Relaxed structures from a DFT study of SiMe3(NMe2) adsorbed on bare WC(0001), ending in W

They can include metastable forms and reference structures, such as a clean host or a free molecule. Learned potentials proposed many of the starting structures, and made any amorphous part.

A slab (C41H15NSiW48), relaxed in r2SCAN+rVV10 with the first 36 atoms held:
106
Lattice="10.0706 0 0 -5.0353 8.7213 0 0 0 29" pbc="T T F"
W 0 0 5
W 5.035 0 5
W 2.518 1.454 5
W 7.553 1.454 5
W 0 2.907 5
W 5.035 2.907 5
W -2.518 4.361 5
W 2.518 4.361 5
W 0 5.814 5
W 5.035 5.814 5
W -2.518 7.268 5
W 2.518 7.268 5
C 1.679 0 6.416
C 6.714 0 6.416
C -0.839 1.454 6.416
C 4.196 1.454 6.416
C 1.679 2.907 6.416
C 6.714 2.907 6.416
C -0.839 4.361 6.416
C 4.196 4.361 6.416
C -3.357 5.814 6.416
C 1.679 5.814 6.416
C -0.839 7.268 6.416
C 4.196 7.268 6.416
W 0 0 7.833
W 5.035 0 7.833
W 2.518 1.454 7.833
W 7.553 1.454 7.833
W 0 2.907 7.833
W 5.035 2.907 7.833
W -2.518 4.361 7.833
W 2.518 4.361 7.833
W 0 5.814 7.833
W 5.035 5.814 7.833
W -2.518 7.268 7.833
W 2.518 7.268 7.833
C 1.678 0.002 9.251
C 6.715 0.002 9.252
C -0.839 1.457 9.255
C 4.196 1.455 9.252
C 1.676 2.908 9.255
C 6.716 2.908 9.254
C -0.84 4.358 9.256
C 4.196 4.361 9.252
C -3.356 5.813 9.252
C 1.678 5.813 9.252
C -0.839 7.268 9.251
C 4.197 7.269 9.251
W -0.001 0.004 10.67
W 5.036 0.001 10.668
W 2.514 1.456 10.67
W 7.556 1.457 10.675
W -0.002 2.908 10.681
W 5.038 2.908 10.671
W -2.515 4.358 10.676
W 2.515 4.359 10.671
W -0.001 5.811 10.67
W 5.036 5.813 10.669
W -2.518 7.268 10.666
W 2.517 7.268 10.667
C 1.677 0 12.093
C 6.715 0 12.1
C -0.832 1.468 12.121
C 4.195 1.452 12.098
C 1.659 2.905 12.118
C 6.718 2.908 12.113
C -0.834 4.345 12.124
C 4.194 4.357 12.1
C 1.677 5.81 12.096
C 6.715 5.809 12.102
C -0.842 7.266 12.095
C 4.195 7.266 12.095
W 0.001 5.831 13.445
W -2.525 7.276 13.448
W 5.035 8.704 13.445
W 7.552 1.438 13.471
W 2.532 1.451 13.45
W 5.031 2.902 13.455
W -2.524 4.372 13.482
W 2.532 4.359 13.454
W 5.032 5.82 13.456
W 2.512 7.264 13.452
W -0.002 8.715 13.456
W -0.001 2.907 13.555
H 6.987 4.394 15.613
H 7.823 0.883 15.756
H 1.852 1.589 16.002
N 0.176 2.886 16.01
H 2.009 3.943 15.955
H 0.289 0.762 16.137
H 0.583 4.968 16.222
H -1.787 5.415 16.326
C 0.852 1.644 16.451
C 1.035 4.004 16.464
C -2.381 4.513 16.469
C 7.69 1.419 16.713
H 6.622 1.618 16.83
Si -1.407 2.993 16.905
H 6.988 4.708 17.291
H 7.985 0.685 17.47
H 0.981 1.625 17.542
H 1.226 3.944 17.543
C -1.036 3.176 18.74
H -0.636 4.16 18.994
H -0.36 2.418 19.14
H 8.084 3.068 19.273

A slab (C41H15NSiW48), relaxed in r2SCAN+rVV10 with the first 36 atoms held:
106
Lattice="10.0706 0 0 -5.0353 8.7213 0 0 0 29" pbc="T T F"
W 0 0 5
W 5.035 0 5
W 2.518 1.454 5
W 7.553 1.454 5
W 0 2.907 5
W 5.035 2.907 5
W -2.518 4.361 5
W 2.518 4.361 5
W 0 5.814 5
W 5.035 5.814 5
W -2.518 7.268 5
W 2.518 7.268 5
C 1.679 0 6.416
C 6.714 0 6.416
C -0.839 1.454 6.416
C 4.196 1.454 6.416
C 1.679 2.907 6.416
C 6.714 2.907 6.416
C -0.839 4.361 6.416
C 4.196 4.361 6.416
C -3.357 5.814 6.416
C 1.679 5.814 6.416
C -0.839 7.268 6.416
C 4.196 7.268 6.416
W 0 0 7.833
W 5.035 0 7.833
W 2.518 1.454 7.833
W 7.553 1.454 7.833
W 0 2.907 7.833
W 5.035 2.907 7.833
W -2.518 4.361 7.833
W 2.518 4.361 7.833
W 0 5.814 7.833
W 5.035 5.814 7.833
W -2.518 7.268 7.833
W 2.518 7.268 7.833
C 1.68 0.001 9.254
C 6.714 0.001 9.252
C -0.838 1.454 9.252
C 4.195 1.454 9.253
C 1.679 2.907 9.254
C 6.714 2.908 9.253
C -0.839 4.362 9.253
C 4.196 4.361 9.253
C -3.356 5.815 9.254
C 1.679 5.815 9.253
C -0.84 7.269 9.253
C 4.197 7.268 9.252
W 0.001 0 10.671
W 5.034 0 10.671
W 2.518 1.453 10.673
W 7.553 1.454 10.67
W 0.001 2.908 10.671
W 5.034 2.906 10.671
W -2.518 4.362 10.672
W 2.518 4.359 10.672
W -0.001 5.815 10.671
W 5.036 5.814 10.671
W -2.517 7.269 10.673
W 2.518 7.267 10.67
C -0.84 1.453 12.101
C 4.19 1.452 12.107
C 1.679 2.901 12.11
C 6.713 2.906 12.103
C -0.841 4.361 12.104
C 4.194 4.357 12.104
C -3.356 5.816 12.109
C 1.678 5.811 12.102
C -0.845 7.266 12.106
C 4.195 7.264 12.101
C -3.357 8.72 12.109
C 1.679 8.719 12.1
W 5.049 -0.001 13.454
W 2.516 1.449 13.486
W 7.554 1.453 13.46
W -0.006 2.912 13.458
W 5.041 2.904 13.458
W 2.515 4.365 13.461
W 7.55 4.357 13.463
W 0.004 5.816 13.457
W 5.03 5.807 13.458
W -2.518 7.27 13.483
W 2.52 7.266 13.46
W 5.028 8.72 13.452
H 2.795 1.443 15.587
H -2.256 7.303 15.656
H 0.798 7.636 16.336
H 1.284 1.162 16.521
C 2.369 1.229 16.626
H -3.745 7.592 16.613
C -2.655 7.554 16.692
H 5.375 1.977 16.816
N 2.933 0.051 17.19
H 2.633 2.127 17.185
H -2.362 6.693 17.295
H 0.094 6.441 17.423
C 0.539 7.439 17.382
C 5.244 1.723 17.872
H 1.475 7.404 17.948
Si 4.458 0.045 18.068
H 6.237 1.716 18.33
H 4.671 2.523 18.347
C -0.932 8.4 19.866
H -1.435 7.437 19.979
H 3.458 0.443 20.305
H -0.009 8.361 20.45

A slab (C41H15NSiW48), relaxed in r2SCAN+rVV10 with the first 36 atoms held:
106
Lattice="10.0706 0 0 -5.0353 8.7213 0 0 0 29" pbc="T T F"
W 0 0 5
W 5.035 0 5
W 2.518 1.454 5
W 7.553 1.454 5
W 0 2.907 5
W 5.035 2.907 5
W -2.518 4.361 5
W 2.518 4.361 5
W 0 5.814 5
W 5.035 5.814 5
W -2.518 7.268 5
W 2.518 7.268 5
C 1.679 0 6.416
C 6.714 0 6.416
C -0.839 1.454 6.416
C 4.196 1.454 6.416
C 1.679 2.907 6.416
C 6.714 2.907 6.416
C -0.839 4.361 6.416
C 4.196 4.361 6.416
C -3.357 5.814 6.416
C 1.679 5.814 6.416
C -0.839 7.268 6.416
C 4.196 7.268 6.416
W 0 0 7.833
W 5.035 0 7.833
W 2.518 1.454 7.833
W 7.553 1.454 7.833
W 0 2.907 7.833
W 5.035 2.907 7.833
W -2.518 4.361 7.833
W 2.518 4.361 7.833
W 0 5.814 7.833
W 5.035 5.814 7.833
W -2.518 7.268 7.833
W 2.518 7.268 7.833
C 1.68 0 9.251
C 6.716 0 9.252
C -0.838 1.458 9.26
C 4.195 1.454 9.253
C 1.674 2.91 9.259
C 6.715 2.912 9.255
C -0.839 4.361 9.265
C 4.194 4.362 9.254
C -3.355 5.811 9.257
C 1.676 5.813 9.258
C -0.838 7.264 9.255
C 4.197 7.269 9.253
W 0.002 0.002 10.665
W 2.517 1.453 10.668
W 7.553 1.456 10.666
W -0.002 2.914 10.687
W 5.035 2.91 10.662
W -2.516 4.361 10.682
W 2.514 4.363 10.672
W -0.001 5.81 10.678
W 5.037 5.815 10.664
W -2.514 7.262 10.665
W 2.516 7.267 10.666
W 0.003 8.718 10.659
C 6.72 0 12.093
C 9.222 1.445 12.112
C 4.203 1.452 12.09
C 1.684 2.9 12.101
C 6.714 2.914 12.108
C 4.196 4.364 12.097
C 1.661 5.814 12.118
C 6.711 5.807 12.114
C -0.829 7.254 12.102
C 4.194 7.273 12.094
C -3.353 8.718 12.091
C -0.857 4.373 12.158
W 5.037 0.007 13.427
W 2.553 1.423 13.45
W 5.034 2.9 13.443
W 5.016 5.822 13.442
W -2.522 7.293 13.438
W 2.519 7.253 13.442
W 7.531 1.428 13.461
W 0.004 2.908 13.531
W 2.541 4.368 13.459
W 7.501 4.367 13.52
W 5.016 8.699 13.471
W 0.008 5.865 13.557
H 1.753 2.868 14.551
C -0.825 1.454 14.907
H 8.296 1.56 15.502
H 6.682 4.459 15.525
H -0.196 0.803 15.56
Si -0.711 4.207 15.716
N -0.099 5.936 15.84
H -2 6.875 15.961
C 7.529 4.233 16.224
H 1.892 5.3 16.23
H 1.642 7.048 16.247
H -0.613 7.935 16.259
C -1.009 6.928 16.426
C 1.198 6.084 16.528
H 7.278 3.262 16.653
H 1.157 3.148 17.045
H -2.656 5.003 16.992
C 0.102 3.372 17.207
H -0.413 2.433 17.411
H -1.123 6.762 17.507
H 1.064 6.058 17.616
H 0.01 4.013 18.09

A slab (C41H15NSiW48), relaxed in rev-vdW-DF2 with the first 36 atoms held:
106
Lattice="10.1008 0 0 -5.0504 8.7475 0 0 0 29.087" pbc="T T F"
W 0 0 5.015
W 5.05 0 5.015
W 2.526 1.458 5.015
W 7.576 1.458 5.015
W 0 2.916 5.015
W 5.05 2.916 5.015
W -2.526 4.374 5.015
W 2.526 4.374 5.015
W 0 5.831 5.015
W 5.05 5.831 5.015
W -2.526 7.29 5.015
W 2.526 7.29 5.015
C 1.684 0 6.435
C 6.734 0 6.435
C -0.842 1.458 6.435
C 4.209 1.458 6.435
C 1.684 2.916 6.435
C 6.734 2.916 6.435
C -0.841 4.374 6.435
C 4.209 4.374 6.435
C -3.367 5.831 6.435
C 1.684 5.831 6.435
C -0.842 7.29 6.435
C 4.209 7.29 6.435
W 0 0 7.857
W 5.05 0 7.857
W 2.526 1.458 7.857
W 7.576 1.458 7.857
W 0 2.916 7.857
W 5.05 2.916 7.857
W -2.526 4.374 7.857
W 2.526 4.374 7.857
W 0 5.831 7.857
W 5.05 5.831 7.857
W -2.526 7.29 7.857
W 2.526 7.29 7.857
C 1.683 -0.001 9.279
C 6.735 0.001 9.28
C -0.842 1.458 9.28
C 4.21 1.46 9.28
C 1.684 2.917 9.279
C 6.733 2.919 9.282
C -0.844 4.374 9.28
C 4.212 4.375 9.284
C 1.686 5.832 9.279
C 6.732 5.83 9.284
C -0.842 7.29 9.279
C 4.21 7.288 9.282
W 5.051 0.002 10.701
W 2.526 1.458 10.699
W 7.574 1.461 10.703
W -0.002 2.916 10.701
W 5.051 2.92 10.708
W 2.529 4.375 10.703
W 7.572 4.375 10.708
W 0 5.832 10.699
W 5.051 5.83 10.713
W -2.528 7.287 10.703
W 2.529 7.288 10.703
W 5.05 8.744 10.703
C 4.209 1.459 12.138
C 9.257 1.456 12.135
C 1.682 2.913 12.132
C 6.73 2.92 12.149
C -0.845 4.373 12.139
C 1.685 5.831 12.131
C -0.841 7.287 12.132
C -3.369 8.744 12.132
C 1.683 8.747 12.135
C 4.218 4.388 12.161
C 6.715 5.83 12.161
C 4.217 7.271 12.155
W -0.006 0.014 13.491
W 2.523 1.451 13.49
W 7.576 1.454 13.494
W 0.005 2.916 13.496
W 5.042 2.906 13.515
W -2.512 4.376 13.515
W 2.507 4.364 13.486
W 0.009 5.83 13.49
W -2.509 7.3 13.486
W 2.515 7.302 13.491
W -0.005 8.743 13.495
W 5.05 5.832 13.595
H 5.26 2.447 15.744
H -2.237 3.936 15.727
N 4.935 6.023 16.039
H 3.026 6.962 15.977
H 5.056 8.145 15.969
H 2.966 5.189 16.193
H -3.473 7.327 16.204
H -2.016 5.521 16.549
C 3.516 6.099 16.473
C 5.563 7.297 16.474
H 3.802 3.046 16.606
C 4.898 3.002 16.644
C -2.522 4.55 16.617
Si 5.741 4.643 16.944
H -2.059 3.985 17.448
H 5.182 2.324 17.47
H 3.436 6.264 17.564
H 5.447 7.452 17.563
C 5.559 4.99 18.794
H 4.514 5.035 19.132
H 6.065 5.912 19.117
H 6.036 4.155 19.333

A slab (C41H15NSiW48), relaxed in vdW-DF2 with the first 36 atoms held:
106
Lattice="10.3133 0 0 -5.1566 8.9315 0 0 0 29.6989" pbc="T T F"
W 0 0 5.12
W 5.156 0 5.12
W 2.579 1.489 5.12
W 7.735 1.489 5.12
W 0 2.977 5.12
W 5.156 2.977 5.12
W -2.579 4.466 5.12
W 2.579 4.466 5.12
W 0 5.954 5.12
W 5.156 5.954 5.12
W -2.579 7.443 5.12
W 2.579 7.443 5.12
C 1.719 0 6.571
C 6.876 0 6.571
C -0.859 1.489 6.571
C 4.297 1.489 6.571
C 1.719 2.977 6.571
C 6.876 2.977 6.571
C -0.859 4.466 6.571
C 4.297 4.466 6.571
C -3.438 5.954 6.571
C 1.72 5.954 6.571
C -0.859 7.443 6.571
C 4.297 7.443 6.571
W 0 0 8.022
W 5.156 0 8.022
W 2.579 1.489 8.022
W 7.735 1.489 8.022
W 0 2.977 8.022
W 5.156 2.977 8.022
W -2.579 4.466 8.022
W 2.579 4.466 8.022
W 0 5.954 8.022
W 5.156 5.954 8.022
W -2.579 7.443 8.022
W 2.579 7.443 8.022
C 1.719 0 9.473
C 6.876 0.001 9.473
C -0.859 1.489 9.473
C 4.298 1.49 9.473
C 1.719 2.978 9.473
C 6.875 2.979 9.474
C -0.86 4.466 9.473
C 4.299 4.468 9.476
C 1.72 5.955 9.473
C 6.874 5.955 9.476
C -0.86 7.443 9.473
C 4.298 7.442 9.476
W 5.157 0 10.923
W 2.578 1.488 10.922
W 7.735 1.49 10.923
W 0 2.977 10.923
W 5.157 2.979 10.925
W 2.58 4.467 10.923
W 7.733 4.467 10.925
W 0.001 5.955 10.921
W 5.157 5.954 10.932
W -2.58 7.442 10.923
W 2.58 7.442 10.924
W -5.157 8.93 10.924
C 4.296 1.487 12.386
C 9.452 1.486 12.387
C 1.718 2.974 12.385
C 6.874 2.977 12.39
C -0.86 4.465 12.387
C 4.3 4.471 12.399
C 1.719 5.952 12.385
C 6.867 5.953 12.399
C -0.859 7.441 12.385
C 4.301 7.433 12.399
C -3.439 8.929 12.386
C 1.718 8.93 12.387
W -0.003 0.007 13.773
W 2.579 1.486 13.773
W 7.734 1.488 13.775
W 0.001 2.978 13.776
W 5.152 2.972 13.776
W -2.571 4.466 13.777
W 2.572 4.459 13.77
W 0.003 5.953 13.773
W 5.159 5.951 13.826
W -2.571 7.446 13.769
W 2.573 7.449 13.773
W -0.002 8.93 13.776
H -2.505 4.385 16.521
H 4.91 2.996 16.6
H 3.084 7.028 16.636
H 5.111 8.286 16.614
H 3.068 5.306 17.026
N 5.004 6.203 17.024
H -3.659 7.556 17.067
C 3.536 6.26 17.272
C 5.584 7.552 17.276
C -2.661 4.798 17.523
H -2.15 5.763 17.566
C 4.966 3.247 17.664
Si 5.823 4.898 17.973
H 3.947 3.221 18.059
H 5.533 2.447 18.153
H -2.155 4.123 18.223
H 3.3 6.517 18.316
H 5.418 7.888 18.311
C 5.696 5.296 19.828
H 6.228 6.214 20.09
H 4.658 5.405 20.156
H 6.139 4.483 20.411

A slab (C41H15NSiW48), relaxed in rev-vdW-DF2 with the first 36 atoms held:
106
Lattice="10.1008 0 0 -5.0504 8.7475 0 0 0 29.087" pbc="T T F"
W 0 0 5.015
W 5.05 0 5.015
W 2.526 1.458 5.015
W 7.576 1.458 5.015
W 0 2.916 5.015
W 5.05 2.916 5.015
W -2.526 4.374 5.015
W 2.526 4.374 5.015
W 0 5.831 5.015
W 5.05 5.831 5.015
W -2.526 7.29 5.015
W 2.526 7.29 5.015
C 1.684 0 6.435
C 6.734 0 6.435
C -0.842 1.458 6.435
C 4.209 1.458 6.435
C 1.684 2.916 6.435
C 6.734 2.916 6.435
C -0.841 4.374 6.435
C 4.209 4.374 6.435
C -3.367 5.831 6.435
C 1.684 5.831 6.435
C -0.842 7.29 6.435
C 4.209 7.29 6.435
W 0 0 7.857
W 5.05 0 7.857
W 2.526 1.458 7.857
W 7.576 1.458 7.857
W 0 2.916 7.857
W 5.05 2.916 7.857
W -2.526 4.374 7.857
W 2.526 4.374 7.857
W 0 5.831 7.857
W 5.05 5.831 7.857
W -2.526 7.29 7.857
W 2.526 7.29 7.857
C 1.685 0 9.278
C 6.735 0 9.279
C -0.84 1.463 9.286
C 4.207 1.458 9.28
C 1.679 2.918 9.286
C 6.735 2.921 9.282
C -0.842 4.374 9.291
C 4.207 4.376 9.282
C -3.365 5.829 9.284
C 1.681 5.831 9.285
C -0.84 7.286 9.282
C 4.209 7.291 9.28
W 0.002 0.002 10.698
W 2.524 1.457 10.702
W 7.576 1.461 10.699
W -0.002 2.922 10.72
W 5.051 2.919 10.696
W -2.523 4.375 10.715
W 2.521 4.376 10.706
W -0.001 5.827 10.71
W 5.052 5.833 10.698
W -2.522 7.285 10.699
W 2.524 7.289 10.7
W 0.003 8.745 10.693
C 6.741 0 12.13
C 4.216 1.456 12.127
C 9.251 1.452 12.146
C 1.688 2.909 12.138
C 6.736 2.923 12.144
C 4.209 4.378 12.134
C -0.83 7.275 12.139
C 4.207 7.295 12.132
C -3.366 8.746 12.128
C -0.86 4.387 12.191
C 1.664 5.832 12.156
C 6.731 5.823 12.152
W 5.053 0.009 13.469
W 2.561 1.43 13.491
W 7.553 1.434 13.501
W 5.049 2.909 13.484
W 2.549 4.381 13.501
W 5.03 5.839 13.484
W -2.53 7.316 13.479
W 2.526 7.276 13.484
W 5.032 8.726 13.51
W 0.006 2.919 13.572
W 7.528 4.383 13.559
W 0.004 5.881 13.596
H 1.758 2.879 14.603
C -0.833 1.455 14.948
H -0.195 0.79 15.598
H 8.318 1.562 15.557
H 6.705 4.459 15.561
Si -0.701 4.208 15.761
N -0.107 5.962 15.879
H -2.032 6.879 15.982
C 7.557 4.23 16.27
H 1.901 5.348 16.27
H 1.628 7.107 16.281
H -0.65 7.968 16.285
C -1.035 6.948 16.457
C 1.192 6.131 16.568
H 7.303 3.249 16.694
H -2.668 5.001 17.047
H 1.19 3.185 17.106
C 0.122 3.388 17.269
H -0.377 2.43 17.469
H -1.156 6.788 17.548
H 1.06 6.108 17.666
H 0.014 4.029 18.159

A slab (C41H15NSiW48), relaxed in vdW-DF2 with the first 36 atoms held:
106
Lattice="10.3133 0 0 -5.1566 8.9315 0 0 0 29.6989" pbc="T T F"
W 0 0 5.12
W 5.156 0 5.12
W 2.579 1.489 5.12
W 7.735 1.489 5.12
W 0 2.977 5.12
W 5.156 2.977 5.12
W -2.579 4.466 5.12
W 2.579 4.466 5.12
W 0 5.954 5.12
W 5.156 5.954 5.12
W -2.579 7.443 5.12
W 2.579 7.443 5.12
C 1.719 0 6.571
C 6.876 0 6.571
C -0.859 1.489 6.571
C 4.297 1.489 6.571
C 1.719 2.977 6.571
C 6.876 2.977 6.571
C -0.859 4.466 6.571
C 4.297 4.466 6.571
C -3.438 5.954 6.571
C 1.72 5.954 6.571
C -0.859 7.443 6.571
C 4.297 7.443 6.571
W 0 0 8.022
W 5.156 0 8.022
W 2.579 1.489 8.022
W 7.735 1.489 8.022
W 0 2.977 8.022
W 5.156 2.977 8.022
W -2.579 4.466 8.022
W 2.579 4.466 8.022
W 0 5.954 8.022
W 5.156 5.954 8.022
W -2.579 7.443 8.022
W 2.579 7.443 8.022
C 1.72 0.001 9.471
C 6.877 0 9.472
C -0.857 1.493 9.481
C 4.295 1.488 9.472
C 1.715 2.98 9.481
C 6.877 2.981 9.473
C -0.858 4.466 9.487
C 4.294 4.467 9.474
C -3.436 5.953 9.475
C 1.716 5.954 9.48
C -0.857 7.439 9.477
C 4.298 7.445 9.473
W 0.002 0.002 10.919
W 2.575 1.488 10.922
W 7.736 1.491 10.919
W -0.001 2.984 10.945
W 5.155 2.979 10.912
W -2.575 4.466 10.932
W 2.573 4.468 10.927
W 0.001 5.95 10.937
W 5.157 5.957 10.914
W -2.574 7.438 10.917
W 2.577 7.444 10.919
W 0.003 8.928 10.913
C 6.881 0.001 12.379
C 4.303 1.486 12.374
C 9.445 1.486 12.403
C 1.715 2.971 12.391
C 6.872 2.979 12.38
C -0.867 4.478 12.444
C 4.297 4.47 12.379
C 1.7 5.954 12.411
C 6.869 5.95 12.39
C -0.847 7.424 12.394
C 4.299 7.451 12.38
C -3.437 8.929 12.376
W 5.156 0.01 13.744
W 2.625 1.456 13.765
W 7.711 1.461 13.778
W 5.168 2.978 13.757
W 2.612 4.471 13.774
W 7.675 4.476 13.789
W 5.14 5.956 13.757
W 2.58 7.427 13.754
W -2.592 7.467 13.752
W 5.132 8.907 13.788
W -0.005 2.996 13.883
W 0.003 6.005 13.897
H 1.858 2.927 14.879
C -0.853 1.479 15.279
H -0.193 0.804 15.875
H 8.583 1.617 15.943
Si -0.551 4.257 16.248
N -0.039 6.056 16.296
H 7.187 4.619 16.46
H -2.008 6.885 16.494
H 2.036 5.606 16.623
H 1.628 7.323 16.69
H -0.687 8.035 16.741
C -1.013 7.008 16.923
C -2.301 4.193 17.043
C 1.285 6.317 16.956
H 7.745 3.157 17.261
H 1.583 3.323 17.317
C 0.533 3.414 17.595
H 0.146 2.409 17.774
H -2.27 4.739 17.992
H 1.189 6.256 18.047
H -1.073 6.841 18.006
H 0.468 3.974 18.535
